Calculated properties

Compound & Symmetry & System & Method & Remark & Mean phonon scattering rate at 2 THz due solely to defect-induced IFC changes [ns⁻¹] & Mean phonon scattering rate at 3 THz due solely to defect-induced IFC changes [ns⁻¹] & Mean phonon scattering rate at 4 THz due solely to defect-induced IFC changes [ns⁻¹] & Mean phonon scattering rate at 6 THz due solely to defect-induced IFC changes [ns⁻¹] & Mean phonon scattering rate at 8 THz due solely to defect-induced IFC changes [ns⁻¹] & Mean phonon scattering rate at 12 THz due solely to defect-induced IFC changes [ns⁻¹] \\
\hline
4H-SiC & P63mc & Te on C's site, 4H polytype, quasi-cubic (k) C site, neutral, 1e20 defects/cm³ & HSE06 (partly with r2SCAN force constants) + T-matrix and Boltzmann transport & the same calculation in r2SCAN missed its lab check; from a small supercell, whose images affect the defect strongly & 0.12 & 0.68 & 2.7 & 67 & 160 & 120 \\